Simulation summary

[r2SCAN] tetragonal HfSiO4 (I41/amd), In_Hf center (remark: this charge state isn't settled): dNN(In–O) at q = -3 = 2.16 angstrom, magnitude of the In displacement from its lattice site for defect charge -3 = 0.16 angstrom
[DD-RSH-CAM] α-Al2O3 (R-3c), In_Al center (remark: this charge state isn't settled): dNN(In–O) at q = +2 = 1.92 angstrom, magnitude of the In displacement from its lattice site for defect charge +2 = 0.33 angstrom, dNN(In–O) at q = +1 = 2.00 angstrom, magnitude of the In displacement from its lattice site for defect charge +1 = 0.16 angstrom, dNN(In–O) at q = 0 = 2.01 angstrom, magnitude of the In displacement from its lattice site for defect charge 0 = 0.14 angstrom